Calculated properties

With r2SCAN+rVV10, we obtain for octafluorocyclobutane adsorbed on amorphous SiO2 with 4.1 OH per nm² (coverage 0.69 × 10¹⁴ cm⁻², molecular state) (remark: one small patch, and a learned potential made the glass; the surface is metastable, as it has a lower form) a deformation energy of the surface of 0.02 eV, a deformation energy of the adsorbate of 0.01 eV, an interaction energy of the deformed adsorbate and surface of -0.65 eV and a nonlocal dispersion term of the adsorption energy of -0.41 eV.

Calculations on InCl3 on Ru(0001) bearing a (2×2) quarter layer of O at hcp sites (coverage 0.99 × 10¹⁴ cm⁻², molecular state) with r2SCAN+rVV10 (remark: partly dissociated, with a bond stretched by over 18%; at best metastable, as a reacted form is lower in r2SCAN+rVV10) yield a deformation energy of the surface of 0.15 eV, a deformation energy of the adsorbate of 2.52 eV, an interaction energy of the deformed adsorbate and surface of -5.83 eV, a nonlocal dispersion term of the adsorption energy of -0.68 eV, a zero-point energy change on adsorption of 0.01 eV and a highest harmonic wavenumber of the adsorbate of 379 cm-1.

Calculations on thiophene adsorbed on Si0.5Ge0.5(100)-(2×1), with one H on each dimer atom (coverage 0.82 × 10¹⁴ cm⁻², molecular state) with r2SCAN+rVV10 (remark: one random arrangement of the alloy) yield a deformation energy of the surface of 0.01 eV, a deformation energy of the adsorbate of 0.00 eV, an interaction energy of the deformed adsorbate and surface of -0.32 eV and a nonlocal dispersion term of the adsorption energy of -0.23 eV.

Calculations on octafluorocyclobutane adsorbed on bare amorphous InGaZnO4 (coverage 0.86 × 10¹⁴ cm⁻², molecular state) with r2SCAN+rVV10 (remark: one small patch, and a learned potential made the glass) yield a deformation energy of the surface of 0.01 eV, a deformation energy of the adsorbate of 0.04 eV, an interaction energy of the deformed adsorbate and surface of -0.95 eV and a nonlocal dispersion term of the adsorption energy of -0.48 eV.

Calculations on Nb(NtBu)(NEt2)3 adsorbed on bare Cu(111) (coverage 0.67 × 10¹⁴ cm⁻², molecular state) with r2SCAN+rVV10 yield a deformation energy of the surface of 0.01 eV, a deformation energy of the adsorbate of 0.22 eV, an interaction energy of the deformed adsorbate and surface of -1.80 eV and a nonlocal dispersion term of the adsorption energy of -1.15 eV.

With r2SCAN+rVV10, we obtain for GeH4 adsorbed on silicon (100)-(2×1) terminated with one F per dimer atom (coverage 0.85 × 10¹⁴ cm⁻², molecular state) a deformation energy of the surface of 0.02 eV, a deformation energy of the adsorbate of 0.00 eV, an interaction energy of the deformed adsorbate and surface of -0.26 eV, a nonlocal dispersion term of the adsorption energy of -0.16 eV, a zero-point energy change on adsorption of 0.04 eV and a highest harmonic wavenumber of the adsorbate of 2189 cm-1.

With r2SCAN+rVV10, we obtain for HCOOH adsorbate on the clean (110) surface of tungsten (coverage 0.88 × 10¹⁴ cm⁻², molecular state) a deformation energy of the surface of 0.27 eV, a deformation energy of the adsorbate of 3.67 eV, an interaction energy of the deformed adsorbate and surface of -6.04 eV, a nonlocal dispersion term of the adsorption energy of -0.34 eV, a zero-point energy change on adsorption of 0.01 eV and a highest harmonic wavenumber of the adsorbate of 3637 cm-1.

With r2SCAN+rVV10, we obtain for thiophene adsorbed on Mo(110), with half a layer of O in threefold hollows (2×1) (coverage 0.89 × 10¹⁴ cm⁻², molecular state) a deformation energy of the surface of 0.13 eV, a deformation energy of the adsorbate of 0.02 eV, an interaction energy of the deformed adsorbate and surface of -1.01 eV and a nonlocal dispersion term of the adsorption energy of -0.45 eV.

With r2SCAN+rVV10, we obtain for aniline adsorbed on bare In0.5Ga0.5As(110) (coverage 0.69 per nm², intact) (remark: the alloy is an ordered stand-in) a deformation energy of the surface of 0.21 eV, a deformation energy of the adsorbate of 0.05 eV, an interaction energy of the deformed adsorbate and surface of -1.62 eV and a nonlocal dispersion term of the adsorption energy of -0.39 eV.

Calculations on acetylacetone (enol) adsorbed on a free monolayer of WS2 (coverage 0.72 × 10¹⁴ cm⁻², molecular state) with r2SCAN+rVV10 yield a deformation energy of the surface of 0.00 eV, a deformation energy of the adsorbate of 0.01 eV, an interaction energy of the deformed adsorbate and surface of -0.54 eV and a nonlocal dispersion term of the adsorption energy of -0.38 eV.

Calculations on Pt(MeCp)Me3 adsorbed on hydroxylated α-Al2O3(0001), with 15.3 bridging OH per nm² (coverage 0.73 × 10¹⁴ cm⁻², molecular state) with r2SCAN+rVV10 yield a deformation energy of the surface of 0.02 eV, a deformation energy of the adsorbate of 0.04 eV, an interaction energy of the deformed adsorbate and surface of -0.82 eV and a nonlocal dispersion term of the adsorption energy of -0.49 eV.

Calculations on RuO4 on a free-standing MoS2 monolayer (coverage 0.72 × 10¹⁴ cm⁻², molecular state) with r2SCAN+rVV10 yield a deformation energy of the surface of 0.00 eV, a deformation energy of the adsorbate of 0.01 eV, an interaction energy of the deformed adsorbate and surface of -0.40 eV, a nonlocal dispersion term of the adsorption energy of -0.26 eV, a zero-point energy change on adsorption of 0.01 eV and a highest harmonic wavenumber of the adsorbate of 983 cm-1.

Calculations on O3 adsorbate on hydroxylated hexagonal wurtzite ZnO(10-10) with surface densities of 3.0 nm⁻² terminal OH, 3.0 nm⁻² bridging OH and 3.0 nm⁻² H2O (coverage 0.75 × 10¹⁴ cm⁻², molecular state) with r2SCAN+rVV10 (remark: the gap nearly closes, so it's sensitive to the cell and method) yield a deformation energy of the surface of 0.06 eV, a deformation energy of the adsorbate of 0.01 eV, an interaction energy of the deformed adsorbate and surface of -0.53 eV, a nonlocal dispersion term of the adsorption energy of -0.21 eV, a zero-point energy change on adsorption of 0.03 eV and a highest harmonic wavenumber of the adsorbate of 1160 cm-1.

Calculations on EtSH adsorbed on bare monoclinic ZrO2(-111) (coverage 0.75 × 10¹⁴ cm⁻², molecular state) with r2SCAN+rVV10 yield a deformation energy of the surface of 0.16 eV, a deformation energy of the adsorbate of 0.05 eV, an interaction energy of the deformed adsorbate and surface of -1.31 eV and a nonlocal dispersion term of the adsorption energy of -0.33 eV.

With r2SCAN+rVV10, we obtain for O2 adsorbate on TiN(111) capped with a saturated NH layer in place of the next N layer (coverage 1.08 × 10¹⁴ cm⁻², molecular state) (remark: an idealized termination; a bond of the surface opens) a deformation energy of the surface of 3.26 eV, a deformation energy of the adsorbate of 1.54 eV, an interaction energy of the deformed adsorbate and surface of -6.65 eV, a nonlocal dispersion term of the adsorption energy of 0.00 eV, a zero-point energy change on adsorption of 0.04 eV and a highest harmonic wavenumber of the adsorbate of 933 cm-1.

With r2SCAN+rVV10, we obtain for EtOH adsorbed on amorphous HfO2 with 6.7 F per nm² (coverage 0.84 per nm², intact) (remark: one small patch, and a learned potential made the glass; the surface is metastable, as it has a lower form; a bond of the surface opens) a deformation energy of the surface of 0.34 eV, a deformation energy of the adsorbate of 0.06 eV, an interaction energy of the deformed adsorbate and surface of -2.01 eV and a nonlocal dispersion term of the adsorption energy of -0.23 eV.

Calculations on TiCl4 adsorbed on bare Nb(110) (coverage 0.81 per nm², intact) with r2SCAN+rVV10 yield a deformation energy of the surface of 0.32 eV, a deformation energy of the adsorbate of 3.82 eV, an interaction energy of the deformed adsorbate and surface of -9.14 eV, a nonlocal dispersion term of the adsorption energy of -0.78 eV, a zero-point energy change on adsorption of 0.02 eV and a highest harmonic wavenumber of the adsorbate of 292 cm-1.

Calculations on SiCl4 adsorbed on the clean NiAl(110) surface (coverage 1.08 × 10¹⁴ cm⁻², molecular state) with r2SCAN+rVV10 (remark: at best metastable, as a reacted form is lower in r2SCAN+rVV10) yield a deformation energy of the surface of 0.00 eV, a deformation energy of the adsorbate of 0.00 eV, an interaction energy of the deformed adsorbate and surface of -0.37 eV, a nonlocal dispersion term of the adsorption energy of -0.28 eV, a zero-point energy change on adsorption of 0.01 eV and a highest harmonic wavenumber of the adsorbate of 616 cm-1.

Calculations on EtNH2 adsorbed on hydroxylated anatase TiO2(001), with 4.7 terminal OH per nm² (coverage 0.78 × 10¹⁴ cm⁻², molecular state) with r2SCAN+rVV10 (remark: the real surface's reconstruction is left out; at best metastable, as a reacted form is lower in r2SCAN+rVV10) yield a deformation energy of the surface of 0.49 eV, a deformation energy of the adsorbate of 0.02 eV, an interaction energy of the deformed adsorbate and surface of -1.64 eV and a nonlocal dispersion term of the adsorption energy of -0.29 eV.

Calculations on atomic F adsorbed on bare tetragonal W2N(001), of the β-Mo2N type (coverage of 0.68 nm⁻²) with r2SCAN+rVV10 (remark: the clean slab may have lower forms; the surface is metastable, as it has a lower form; a bond of the surface opens) yield a deformation energy of the surface of 0.15 eV, an interaction energy of the deformed adsorbate and surface of -5.64 eV, a nonlocal dispersion term of the adsorption energy of -0.08 eV, a zero-point energy change on adsorption of 0.05 eV and a highest harmonic wavenumber of the adsorbate of 532 cm-1.

Calculations on Ru(EtCp)2 adsorbed on AlN(0001), with NH2 on three in four of the top Al atoms and NH3 on the rest (coverage 1.00 × 10¹⁴ cm⁻², molecular state) with r2SCAN+rVV10 (remark: the slab has an unscreened polarization field) yield a deformation energy of the surface of 0.01 eV, a deformation energy of the adsorbate of 0.04 eV, an interaction energy of the deformed adsorbate and surface of -0.73 eV and a nonlocal dispersion term of the adsorption energy of -0.58 eV.

With r2SCAN+rVV10, we obtain for SiHCl3 at the OH-terminated 4H-SiC(0001) surface, one OH per topmost Si (coverage 1.02 × 10¹⁴ cm⁻², molecular state) (remark: an idealized termination) a deformation energy of the surface of 0.00 eV, a deformation energy of the adsorbate of 0.00 eV, an interaction energy of the deformed adsorbate and surface of -0.37 eV, a nonlocal dispersion term of the adsorption energy of -0.27 eV, a zero-point energy change on adsorption of 0.01 eV and a highest harmonic wavenumber of the adsorbate of 2300 cm-1.

Calculations on MoO2Cl2 adsorbed on the clean InP(110) surface (coverage 0.68 × 10¹⁴ cm⁻², molecular state) with r2SCAN+rVV10 yield a deformation energy of the surface of 0.54 eV, a deformation energy of the adsorbate of 1.53 eV, an interaction energy of the deformed adsorbate and surface of -3.67 eV, a nonlocal dispersion term of the adsorption energy of -0.38 eV, a zero-point energy change on adsorption of 0.01 eV and a highest harmonic wavenumber of the adsorbate of 912 cm-1.

With r2SCAN+rVV10, we obtain for adsorbed O3 on clean CoSi2(111) with a Si–Co–Si triple layer as the outermost layer (coverage 0.91 × 10¹⁴ cm⁻², molecular state) (remark: at best metastable, as a reacted form is lower in r2SCAN+rVV10) a deformation energy of the surface of 0.37 eV, a deformation energy of the adsorbate of 2.32 eV, an interaction energy of the deformed adsorbate and surface of -6.52 eV, a nonlocal dispersion term of the adsorption energy of -0.23 eV, a zero-point energy change on adsorption of 0.03 eV and a highest harmonic wavenumber of the adsorbate of 742 cm-1.

With r2SCAN+rVV10, we obtain for SiH2(NEt2)2 adsorbed on bare C54-TiSi2(001) (coverage 0.64 × 10¹⁴ cm⁻², molecular state) (remark: partly dissociated, with a bond stretched by over 18%; the thin slab distorts; the surface is metastable, as it has a lower form) a deformation energy of the surface of 0.56 eV, a deformation energy of the adsorbate of 4.95 eV, an interaction energy of the deformed adsorbate and surface of -7.23 eV and a nonlocal dispersion term of the adsorption energy of -0.86 eV.

With r2SCAN+rVV10, we obtain for AlEt3 adsorbed on a free monolayer of h-BN (coverage 0.74 × 10¹⁴ cm⁻², molecular state) a deformation energy of the surface of 0.04 eV, a deformation energy of the adsorbate of 0.05 eV, an interaction energy of the deformed adsorbate and surface of -0.79 eV and a nonlocal dispersion term of the adsorption energy of -0.43 eV.

Calculations on GaCl3 on β-Si3N4(0001) with surface coverages of 6.0 NH2/nm² and 6.0 NH/nm² (coverage 0.67 × 10¹⁴ cm⁻², molecular state) with r2SCAN+rVV10 yield a deformation energy of the surface of 0.62 eV, a deformation energy of the adsorbate of 0.58 eV, an interaction energy of the deformed adsorbate and surface of -3.30 eV, a nonlocal dispersion term of the adsorption energy of -0.33 eV, a zero-point energy change on adsorption of 0.02 eV and a highest harmonic wavenumber of the adsorbate of 399 cm-1.

With r2SCAN+rVV10, we obtain for pyridine on clean Pd(111) (coverage 0.95 × 10¹⁴ cm⁻², molecular state) a deformation energy of the surface of 0.17 eV, a deformation energy of the adsorbate of 0.75 eV, an interaction energy of the deformed adsorbate and surface of -3.20 eV and a nonlocal dispersion term of the adsorption energy of -0.67 eV.